Computed values

At the r2SCAN+rVV10 level, a Pca2_1 HfO2 (110) slab in vacuum (8 cation layers) (polar axis along c, 1 HCl adsorbed on each surface per 36 Å² cell) (remark: not checked against measurements) shows an effective coordination number in cation layer 1 (counted from the surface, mean of both faces) of 5.9, an effective coordination number in cation layer 2 (counted from the surface, mean of both faces) of 6.6, an effective coordination number in cation layer 3 (counted from the surface, mean of both faces) of 6.8 and an effective coordination number in cation layer 4 (counted from the surface, mean of both faces) of 6.8. At the r2SCAN+rVV10 level, a substrate-free ZrO2 film 12 cation layers thick, cut parallel to the (101) plane of the non-polar Pbcn crystal (bare slab, Miller indices for a 5.0 × 5.6 × 5.2 Å cell) (remark: not checked against measurements; the Pbcn crystal isn't quite a minimum; the film left that phase as it relaxed, and what it became depends on the search) shows an effective coordination number in cation layer 1 (counted from the surface, mean of both faces) of 5.5, an effective coordination number in cation layer 2 (counted from the surface, mean of both faces) of 6.3, an effective coordination number in cation layer 3 (counted from the surface, mean of both faces) of 6.0, an effective coordination number in cation layer 4 (counted from the surface, mean of both faces) of 6.1, an effective coordination number in cation layer 5 (counted from the surface, mean of both faces) of 6.0 and an effective coordination number in cation layer 6 (counted from the surface, mean of both faces) of 6.0. According to r2SCAN+rVV10, a slab model of the tetragonal Hf0.5Zr0.5O2 (112) surface (P42/nmc, free-standing, 8 cation layers) (indexing basis (a, b, c) = (3.6, 3.6, 5.2) Å, interleaved Hf and Zr planes, ε∥ = -1.5% (biaxial), both faces bare) (remark: not checked against measurements) has an effective coordination number in cation layer 1 (counted from the face with the higher vacuum level) of 5.5, an effective coordination number in cation layer 2 (counted from the face with the higher vacuum level) of 6.2, an effective coordination number in cation layer 3 (counted from the face with the higher vacuum level) of 7.2, an effective coordination number in cation layer 4 (counted from the face with the higher vacuum level) of 6.4, an effective coordination number in cation layer 5 (counted from the face with the higher vacuum level) of 6.6 and an effective coordination number in cation layer 6 (counted from the face with the higher vacuum level) of 7.0. According to r2SCAN+rVV10, a free-standing (101) film of 6 cation layers cut from rutile (P42/mnm) TiO2 (at -2% biaxial strain, bare) (remark: not checked against measurements) has an effective coordination number in cation layer 1 (counted from the surface, mean of both faces) of 4.5, an effective coordination number in cation layer 2 (counted from the surface, mean of both faces) of 5.8 and an effective coordination number in cation layer 3 (counted from the surface, mean of both faces) of 5.9. According to r2SCAN+rVV10, a free-standing wurtzite (P6_3mc) ZnO(11-20) slab with 10 cation layers (H2O adsorbed on both faces, 4 per 29 Å² on each) (remark: not checked against measurements) has an effective coordination number in cation layer 1 (counted from the surface, mean of both faces) of 4.3, an effective coordination number in cation layer 2 (counted from the surface, mean of both faces) of 4.0, an effective coordination number in cation layer 3 (counted from the surface, mean of both faces) of 4.0, an effective coordination number in cation layer 4 (counted from the surface, mean of both faces) of 4.0 and an effective coordination number in cation layer 5 (counted from the surface, mean of both faces) of 4.0. At the r2SCAN+rVV10 level, an unsupported slab model of β-Ga2O3(010) built from 10 cation layers of the C2/m crystal (top and bottom surfaces each with 10 H2O added per 69 Å², Miller indices of the 12.2 × 3.0 × 5.8 Å cell) (remark: not checked against measurements) shows an effective coordination number in cation layer 1 (counted from the surface, mean of both faces) of 4.9, an effective coordination number in cation layer 2 (counted from the surface, mean of both faces) of 4.9, an effective coordination number in cation layer 3 (counted from the surface, mean of both faces) of 4.9, an effective coordination number in cation layer 4 (counted from the surface, mean of both faces) of 4.9 and an effective coordination number in cation layer 5 (counted from the surface, mean of both faces) of 4.9.